hydroxylated monoclinic HfO2(001), with 7.6 bridging OH per nm², surface Hf atom (bonded to 6 O; 1.5 Å below the adsorbate-free surface's top heavy atom) beside the adsorbed product of the step O-H* + (O)2Hf(NEtMe)2* → (O)3Hf(NEtMe)* + HNEtMe (earlier: Hf(NEtMe)4 binds at O-H and loses NEtMe as HNEtMe, then the grafted group loses NEtMe as HNEtMe to another O-H), coverage 0.95 per nm² by HSE06 ΔSCF on r2SCAN+rVV10 geometries (remark: its lab check passed, but had no case like this; the product may have lower forms; less sure for a transition metal in a compound) => core-level Hf 4f7/2 binding-energy shift (relative to the substrate's own line) -0.46 eV